Computed values

r2SCAN run on ScV2Al4 (#139) finished: compression modulus = 109 GPa
r2SCAN run on orthorhombic perovskite cadmium metastannate finished: compression modulus = 186 GPa; vs observed: CdSnO3 (phase not stated): bulk modulus 185 GPa
r²SCAN+rVV10 run on CaIn2Se4 (#66) finished: compression modulus = 37 GPa
LDA run on Ti3SnC2 (#194) finished: compression modulus = 184 GPa
r2SCAN run on AgIn3P2Te2 (#115) finished: compression modulus = 53 GPa
r2SCAN run on BaGa2B2O7 (#63) finished: compression modulus = 89 GPa
r²SCAN+U run on Co16SiO3(CO3)15 (#155) finished: compression modulus = 132 GPa
r²SCAN+rVV10 run on BaCaSb4 (Pm) finished: compression modulus = 37 GPa
r²SCAN+rVV10 run on TiMoC2 (#166) finished: compression modulus = 315 GPa
r2SCAN run on Ba8Ta7O24 (#164) finished: compression modulus = 147 GPa
r2SCAN run on ScRuP (#62) finished: compression modulus = 185 GPa
r2SCAN run on Y3Pd2 (#148) finished: compression modulus = 71 GPa
r²SCAN+rVV10 run on Sc5Te2 (#12) finished: compression modulus = 69 GPa
PBEsol run on Ti5Sn4 (P63/mcm) finished: compression modulus = 116 GPa
LDA run on Sc5O2 (#12) finished: compression modulus = 103 GPa
r²SCAN+rVV10 run on BaNd4Se6 (#63) finished: compression modulus = 59 GPa
r2SCAN run on Ti6ZnSn (#200) finished: compression modulus = 112 GPa
r²SCAN+rVV10 run on Ag3Hg2In3Te8 (#81) finished: compression modulus = 44 GPa
r²SCAN+U run on Gd2Mo3O12 (C2/c) finished: compression modulus = 74 GPa
r2SCAN run on Pd3AuBi8 (#148) finished: compression modulus = 76 GPa
r²SCAN+rVV10 run on BaSb3 (C2/m) finished: compression modulus = 32 GPa
r2SCAN run on Y3InO6 (R-3) finished: compression modulus = 153 GPa
r2SCAN run on Sn6SiO8 (#216) finished: compression modulus = 42 GPa
r2SCAN run on MnFeAl (#129) finished: compression modulus = 108 GPa
r²SCAN+rVV10 run on K3SbSe3 (P213) finished: compression modulus = 17 GPa
r2SCAN run on Bi7Ta3O18 (#12) finished: compression modulus = 85 GPa
r2SCAN run on OsMo17N36 (#8) finished: compression modulus = 346 GPa
r²SCAN+rVV10 run on DyWB4 (#55) finished: compression modulus = 236 GPa
r2SCAN run on Ti3Ta3N (#227) finished: compression modulus = 171 GPa
r²SCAN+rVV10 run on TiIn (#123) finished: compression modulus = 96 GPa
r2SCAN run on Y2ZrN3 (#139) finished: compression modulus = 194 GPa
r²SCAN+U run on Bi25FeO39 (P1) finished: compression modulus = 49 GPa